## the reaction HfCp(NH)Cl* → HfCp(NH)* + Cl* on Hf/N-terminated HfN(100)
rev-vdW-DF2 results
remark: this method missed its lab check
activation barrier from the adsorbed reactant: 0.77 eV

## gallium(III) arsenide (GaAs) in F-43m, cubic, Be substituting for Ga at the As core of the Lomer edge dislocation, Burgers vector 1/2⟨110⟩, line along ⟨110⟩, glide plane (001), core structure: 5/7 ring, one defect per 16.0 Å of line
HSE06 on r2SCAN geometries results
remark: not checked against measurements; the crystal between the cell's cores is strongly sheared
most stable charge state (at the core, Fermi level 47% of the way up the gap): -1 e
most stable charge state (in the bulk, Fermi level 47% of the way up the gap): -1 e

## Q³ α-cristobalite SiO2(101) surface (4.9 SiOH nm⁻²), band of the Hf-O stretch of OH bonded to Hf (the higher in wavenumber of 2 such; one mode per cell) at the reacting site after the step O-HfCl2(OH)* + H2O → O-HfCl(OH)2* + HCl (earlier: HfCl4 binds at O-H and loses Cl as HCl, then H2O replaces the grafted group's Cl with OH, releasing HCl), cell covering 1.6 square nanometres
r2SCAN+rVV10 results
remark: the product may have lower forms
mean length of the stretching bonds: 1.897 Å
Cartesian force constant between the bond's two atoms (along the bond): 26.9 eV/Å²

## amorphous In-Ga-Zn oxide (In:Ga:Zn = 3:1:1), O atom (bonded to 1 Ga and 2 Zn; 3.18 Å from the defect) at an O vacancy with one H 2.2 Å away (charge -1; as H on metal; the missing O was bonded to 2 In and 1 Zn; the metals nearest to the vacant site are In at 1.6 Å, Zn at 1.7 Å, In at 2.4 Å, Ga at 3.3 Å and In at 3.5 Å)
DFT-r2SCAN results
remark: not checked against measurements; a learned potential made the glass; it may ionize in a larger cell; metals trap two of the electrons, and in HSE06 such forms are almost never as stable as charge +1; without the cell's charged background, about 0.2 eV higher per unit of positive charge; with the core hole its sign may differ
initial-state O 1s binding-energy shift (relative to its element's mean in the defect-free film): -0.24 eV
initial-state O 1s binding-energy shift (relative to the same atom without the defect): -0.13 eV

## extra platinum atom in fluorosilicate glass (SiOF) with F content of 7%, charge state +1, E_F at midgap, averaged over the lowest-energy site of each cell
DD-PBE0 on r2SCAN geometries results
remark: not checked against measurements; the glass is a bond-switching model
solution energy (against a free Pt atom): -1.18 eV

## amorphous In-Ga oxide (In:Ga = 1:5), O atom (bonded to 1 In and 2 Ga; 2.62 Å from the defect) at interstitial H (charge +1; as a hydroxyl; nearest metals Ga at 2.3 Å, Ga at 2.5 Å, Ga at 2.7 Å, In at 2.9 Å and In at 3.1 Å)
LAK on r2SCAN geometries results
remark: such values missed their lab check; a learned potential made the glass
quadrupole coupling C_Q of ¹⁷O: 6.15 MHz

## the gas-phase protolysis Ta(NH2)2Cl3 + NH3 → Ta(NH2)3Cl2 + HCl
transition-state theory with Eckart tunneling on PBE0-D3(BJ)//ωB97X-D3(BJ) results
remark: the same calculation in ωB97M-V missed its lab check on rates
log10 of the rate constant in cm³ molecule⁻¹ s⁻¹ (100 °C, high-pressure limit): -18.1
log10 of the rate constant in cm³ molecule⁻¹ s⁻¹ (200 °C, high-pressure limit): -17.0
log10 of the rate constant in cm³ molecule⁻¹ s⁻¹ (300 °C, high-pressure limit): -16.3
log10 of the rate constant in cm³ molecule⁻¹ s⁻¹ (400 °C, high-pressure limit): -15.9

## vacuum-separated ZrO2 (011) slab containing 8 cation planes and constructed from the non-centrosymmetric orthorhombic structure (space group Pca2_1), polar axis along c, each face with 3 extra O in peroxide form per 38 Å² surface cell
r2SCAN+rVV10 results
remark: not checked against measurements
vacuum level at the polarization's positive face minus that at its negative face: -1.04 eV

## gaseous Ni(PH3), name: (phosphine)nickel
binary-encounter-Bethe (BEB) theory on G0W0 levels//ωB97X-D3(BJ) results
remark: not checked against measurements
electron-impact ionization rate coefficient (Maxwellian electrons, kT = 2 eV): 1.8e-15 m³/s
electron-impact ionization rate coefficient (Maxwellian electrons, kT = 3 eV): 7.3e-15 m³/s
electron-impact ionization rate coefficient (Maxwellian electrons, kT = 5 eV): 2.8e-14 m³/s
electron-impact ionization rate coefficient (Maxwellian electrons, kT = 10 eV): 1e-13 m³/s

## 4H-SiC in P63mc, Pt on Si's site, 4H polytype, charge 0, spin 1, on the hexagonal site of Si, about Cs symmetry
r2SCAN on HSE06 geometries results
remark: the ground state is unsure
net spin on all the C atoms: 1.09 electrons
net spin on all the Pt atoms: 0.64 electrons
net spin on all the Si atoms: 0.27 electrons

## otherwise uncovered (110) surface of InSb, reaction CH3* → CH3(g) (desorption of a radical) at a surface In atom, next to an unterminated Sb atom, 1.80 nm² supercell
r2SCAN+rVV10 results
length of the In-C bond before it breaks: 2.17 Å

## gallium(III) nitride (GaN), B–Ga complex (B(Ga)–Ga(i)), charge 0, Cs symmetry, local vibrational mode: the highest of 4, mainly a stretch of N-B
PBEsol at r2SCAN's lattice results
harmonic wavenumber: 1524 cm-1

## wurtzite ZnO in P63mc, Sb on Zn's site, charge +2, 1 unpaired electron
DFT-PBEsol results
on-site force constant of Sb (softest direction): 21.6 eV/Å²
on-site force constant of Sb (intermediate direction): 23.6 eV/Å²
on-site force constant of Sb (stiffest direction): 23.6 eV/Å²

## amorphous oxide with a metal composition of In:Ga:Zn = 1:3:6, O atom (bonded to 2 In, 1 Ga and 1 Zn; 2.70 Å from the defect) at an O vacancy holding one H (charge -1; as H on metal; the missing O was bonded to 3 In and 1 Zn; nearest metals In at 2.1 Å, Zn at 2.3 Å, In at 2.4 Å, In at 2.4 Å and In at 3.1 Å)
LAK on r2SCAN geometries results
remark: such values missed their lab check; a learned potential made the glass; it may ionize in a larger cell; metals trap two of the electrons, and in HSE06 such forms are almost never as stable as charge +1
quadrupole coupling C_Q of ¹⁷O: 2.46 MHz

## amorphous Al2O3 layer between (110)-oriented molybdenum electrodes with an additional 6.2 oxygen atoms per square nanometre, O atom (bonded to 1 B at 1.37 Å and 1 Al at 1.77 Å with an angle of 119°; bonded to the added B; 2.5 Å into the amorphous Al2O3 from the electrode's outer plane) at interstitial B (1.2 Å outside the electrode's outer plane) in a stack
LAK ΔSCF on r2SCAN geometries results
remark: atoms' shifts narrowly missed their lab check; one small model of the interface; the stack has a lower, rebuilt form; includes a wider rearrangement of the stack; atoms move off their sites
core-level O 1s binding-energy shift (relative to the same atom without the defect): 0.81 eV

## aqueous conversion of [Zr(C3H3O4)(OH)(H2O)4]²⁺ (pentagonal bipyramidal, singlet, ligand bound by 2 carboxyl O, protonated at carboxyl O) to [Zr(C3H3O4)(OH)(H2O)5]²⁺ (dodecahedral, singlet, ligand bound by 2 carboxyl O, protonated at carboxyl O), balanced by liquid water; ligand, in any protonation state: malonate
ωB97M-V/SMD//B3LYP-D4 with no outer waters results
remark: not checked against measurements
standard Gibbs energy change at 25 °C: 4.4 kJ/mol